gaseous [B(OH)3]2
functional: PBE0-D3(BJ)
shortest B–O bond distance between the central atom and a ligand: 1.349 Å
longest B–O coordination distance at the B center: 1.384 Å
intrinsic atomic orbital (IAO) charge of the central B atom: 0.73 e
q_Bader(B), central atom: 2.39 e
r(M···M) between the two central atoms: 4.112 Å